Calculations on the transition state of the gas-phase oxygen transfer RhCl(PF3) + N2O → RhOCl(PF3) + N2 (via the spin-triplet route) with ωB97X-D3(BJ) yield a bond-breaking N···O distance of 1.26 Å, a breaking-bond N-O MBO of 1.13, a d(Rh–O) of the forming bond of 2.10 Å and a Mayer bond order of the developing rhodium–oxygen bond of 0.42. Calculations on the transition state of the gas-phase oxygen transfer Ir(acac) + N2O → IrO(acac) + N2 (triplet path; acac: acetylacetonate) with ωB97X-D3(BJ) yield a bond-breaking N···O distance of 1.22 Å, a breaking-bond N-O MBO of 1.61, a d(Ir–O) of the forming bond of 3.35 Å and a Mayer bond order of the developing iridium–oxygen bond of 0.09. Calculations on the product complex of the gas-phase oxygen transfer Ir(MeCp) + N2O → IrO(MeCp) + N2 (triplet state) with ωB97X-D3(BJ) yield a N–O distance (bond broken in the reaction) of 3.59 Å, a MBO of the N–O bond that breaks in the reaction of 0.02, a r_Ir–O (bond formed during the reaction) of 1.82 Å and an iridium-oxygen bond order from Mayer analysis for the bond that the reaction forms of 1.44. Calculations on the transition state of the gas-phase oxygen transfer Rh(acac)(CO) + N2O → RhO(acac)(CO) + N2 (singlet path; acac: acetylacetonate) with ωB97X-D3(BJ) (remark: spin-contaminated) yield a bond-breaking N···O distance of 1.36 Å, a breaking-bond N-O MBO of 0.97, a d(Rh–O) of the forming bond of 1.95 Å and a Mayer bond order of the developing rhodium–oxygen bond of 0.73.